Computed values

compound; symmetry; theory; remark; bulk-to-shear modulus ratio; speed of sound (longitudinal) [km/s]; sound velocity vT (shear mode) [km/s]; mean sound speed [km/s]; T_Debye [K]; κ_min [W/m-K]
HfZrTi2As2; I4mm; r2SCAN meta-GGA; metallic, and in good metals electrons carry most of the heat; 1.91; 5.55; 3.08; 3.43; 394; 0.97
Fe5Co2; P-1, triclinic; r2SCAN meta-GGA; metallic, and in good metals electrons carry most of the heat; 1.93; 6.35; 3.51; 3.91; 517; 1.5
CaMgIn4S8; R3m, rhombohedral; r2SCAN meta-GGA; -; 3.98; 4.77; 2.07; 2.34; 243; 0.60
La2Ni2Ga3Sn; Cmmm; r2SCAN meta-GGA; metallic, and in good metals electrons carry most of the heat; 1.72; 4.67; 2.67; 2.97; 322; 0.74
Ca4CrN4; P-1; r2SCAN meta-GGA; -; 2.12; 6.97; 3.75; 4.19; 505; 1.3
C30H28N2O14Zn3; P-1, triclinic; r2SCAN+rVV10; -; 2.38; 4.50; 2.34; 2.62; 363; 1.1
RbSnIO6; P6322; r2SCAN meta-GGA; -; 2.16; 4.33; 2.32; 2.59; 299; 0.75
Zr2TiC3; P-3m1, trigonal; r2SCAN meta-GGA; metallic, and in good metals electrons carry most of the heat; 1.38; 8.75; 5.32; 5.88; 762; 2.0